Calculated properties

RPBE//r²SCAN+rVV10 run on H-terminated Si(001)-(2×1) under +1.5% biaxial strain, reaction H* + H* → H2(g) (recombinative desorption) at the two atoms of one dimer (Si-H and Si-H), slab model with a 2.44 nm² lateral cell (remark: r2SCAN+rVV10 missed its lab check on barriers) finished: activation barrier = 2.53 eV, reverse barrier (from the adsorbed products) = 0.66 eV
HSE06-D3(BJ)//r²SCAN+rVV10 run on clean Si(001)-(2×1) surface, reaction GeH4(g) → GeH3* + H* (dissociative adsorption) at neighbouring atoms of two dimers in one row (bare Ge and bare Ge), slab model with a 2.36 nm² lateral cell (remark: r2SCAN+rVV10 missed its lab check on barriers; a state with two lone dangling bonds may have a lower, spin-polarized form) finished: activation barrier (from the adsorbed state) = 0.64 eV, transition-state energy (relative to the separated reactants) = 0.16 eV, reverse barrier = 1.84 eV, overall barrier (largest rise from any state to a later one) = 0.64 eV
rev-vdW-DF2//r²SCAN+rVV10 run on α-cristobalite SiO2(101) surface with a single-silanol density of 4.9 nm⁻², reaction O-Hf(NEtMe)3* + H2S → O-Hf(NEtMe)2(SH)* + HNEtMe (co-reactant's ligand exchange; following O-H* + Hf(NEtMe)4 → O-Hf(NEtMe)3* + HNEtMe; the grafted Hf is bonded to one O and one OH of the surface), slab model with a 1.63 nm² lateral cell (remark: r2SCAN+rVV10 missed its lab check on barriers; a lower path may exist; the saddle may be that of another motion) finished: activation barrier (from the adsorbed state) = 0.42 eV, transition-state energy (relative to the separated reactants) = -0.03 eV, reverse barrier (from the adsorbed products) = 0.54 eV, overall barrier (largest rise from any state to a later one, desorption included) = 0.42 eV
optB88-vdW//r²SCAN+rVV10 run on amorphous Al2O3 with 7.2 OH per 100 Å² of surface, reaction C3H7O* + H2 → iPrOH + H* at a full inhibitor layer of isopropanol (bound by iPrOH + OH* → C3H7O* + H2O; 3.6 per nm²), 1.11 nm² of surface per supercell (remark: r2SCAN+rVV10 missed its lab check on layers' densities and losses; one patch of a glass that a learned potential made; the slab has a lower form) finished: activation barrier (from the adsorbed state) = 1.68 eV, transition-state energy (relative to the separated reactants) = 1.55 eV, reaction energy (from the separated reactants to the adsorbed products) = 1.47 eV, reaction energy (from the separated reactants to the separated products) = 2.52 eV, desorption energy of the gaseous product = 1.05 eV